Calculated properties

1. quartz (O2Si) (space group #154), point defect Pb(Si), charge +1, spin 1/2, about C1 symmetry, nucleus: O with 2 Si at 1.59 to 1.64 Å, 2.54 Å from the atom with the most spin: r2SCAN on HSE06 geometries (remark: HSE06, which gave the structure, may spread the hole too far) ¹⁷O quadrupolar coupling constant C_Q -4.31 MHz, integrated spin magnetization in the atom's Voronoi volume 0.086 electrons
2. m-HfO2, point defect Co(Hf), charge +2, spin 3/2, about C1 symmetry, nucleus: O with 3 Hf at 2.13 to 2.20 Å, 2.9 Å from the atom with the most spin: r2SCAN on HSE06 geometries (remark: a lower, rearranged state exists; the ground state is unsure) ¹⁷O quadrupolar coupling constant C_Q -10.6 MHz, integrated spin magnetization in the atom's Voronoi volume 0.678 electrons
3. alpha-Al2O3 (space group #167), N(O)–H(i), charge -1, spin 1/2, about C1 symmetry, nucleus: O with 4 Al at 1.85 to 1.94 Å and 1 H at 2.03 Å, 2.03 Å from the atom with the most spin: r2SCAN on HSE06 geometries (remark: this charge is never the stable one) ¹⁷O quadrupolar coupling constant C_Q 2.10 MHz, integrated spin magnetization in the atom's Voronoi volume 0.051 electrons
4. monoclinic O2Zr (space group #14), point defect Fe(Zr), charge +2, spin 3, about C1 symmetry, nucleus: O with 1 Fe at 2.06 Å and 3 Zr at 2.12 to 2.24 Å, 2.06 Å from the atom with the most spin: r2SCAN on HSE06 geometries ¹⁷O quadrupolar coupling constant C_Q -1.92 MHz, integrated spin magnetization in the atom's Voronoi volume 0.127 electrons
5. zircon-type HfO4Si, V(Hf)–H(i), charge 0, spin 1/2, about C1 symmetry, nucleus: O with 1 Si at 1.61 Å and 2 Hf at 2.13 to 2.27 Å, 2.73 Å from the atom with the most spin: DFT-HSE06 (remark: this charge is never the stable one; the sign means little, as η is near 1) ¹⁷O quadrupolar coupling constant C_Q -2.77 MHz, asymmetry of the EFG tensor 0.93
6. alpha-quartz GeO2 (space group #152), point defect V(Ge), charge -3, spin 1/2, about C1 symmetry, nucleus: O with 2 Ge at 1.74 to 1.91 Å, part of the defect, 3.72 Å from the atom with the most spin: r2SCAN on HSE06 geometries (remark: this charge is never the stable one) ¹⁷O quadrupolar coupling constant C_Q -5.85 MHz, integrated spin magnetization in the atom's Voronoi volume 0.001 electrons
7. ordered Hf0.5Zr0.5O2 (space group #7), point defect Ti(Hf), polar orthorhombic phase, Hf and Zr in alternate (001) planes, charge +1, spin 1/2, about C1 symmetry, nucleus: O with 1 Ti at 1.89 Å, 1 Zr at 2.25 Å and 1 Hf at 2.52 Å, 2.29 Å from the atom with the most spin: r2SCAN on HSE06 geometries (remark: a lower, rearranged state exists) ¹⁷O quadrupolar coupling constant C_Q -5.33 MHz, integrated spin magnetization in the atom's Voronoi volume 0.363 electrons
8. anatase O2Ti (space group #141), point defect Al(Ti), charge +1, spin 1, about Cs symmetry, nucleus: O with 3 Ti at 1.91 to 2.00 Å, 2.73 Å from the atom with the most spin, mean of 2 alike: PBEsol on HSE06 geometries (remark: a lower, rearranged state exists; the sign means little, as η is near 1) ¹⁷O quadrupolar coupling constant C_Q -0.92 MHz
9. tetragonal O3SrTi, point defect Al(Ti), charge +1, spin 1, about C1 symmetry, nucleus: O with 2 Ti at 1.90 to 2.04 Å and 2 Sr at 2.67 to 2.72 Å, 2.72 Å from the atom with the most spin, mean of 2 alike: r2SCAN on HSE06 geometries (remark: some of the distortion may be the host's own) ¹⁷O quadrupolar coupling constant C_Q -1.30 MHz, integrated spin magnetization in the atom's Voronoi volume 0.065 electrons
10. β-Ga2O3 (space group C2/m), C on O's site next to C on O's site, charge -1, spin 1/2, on the O site with 3 Ga at a mean 1.87 Å and the O site with 3 Ga at a mean 1.87 Å, about C2h symmetry, nucleus: O with 3 Ga at 1.85 to 1.94 Å, 3.39 Å from the atom with the most spin, mean of 4 alike: r2SCAN on HSE06 geometries ¹⁷O quadrupolar coupling constant C_Q 5.14 MHz, integrated spin magnetization in the atom's Voronoi volume 0.008 electrons
11. sinoite (N2OSi2), V(O)–V(O), charge -1, spin 1/2, about Cs symmetry, nucleus: O with 2 Si at 1.63 Å, 3.62 Å from the atom with the most spin: r2SCAN on HSE06 geometries ¹⁷O quadrupolar coupling constant C_Q -4.89 MHz, integrated spin magnetization in the atom's Voronoi volume 0.004 electrons
12. GaInO4Zn (space group #10), point defect Re(Ga), Ga and Zn ordered in rows, charge +3, spin 1/2, about Cs symmetry, nucleus: O with 1 Re at 1.81 Å and 2 Zn at 2.11 to 2.12 Å, 1.81 Å from the atom with the most spin: r2SCAN on HSE06 geometries ¹⁷O quadrupolar coupling constant C_Q 6.07 MHz, integrated spin magnetization in the atom's Voronoi volume 0.117 electrons